gaseous Sb2⁺, doublet, cation of: diantimony by ωB97X-D3(BJ) => interatomic distance d(Sb-Sb) 2.502 angstrom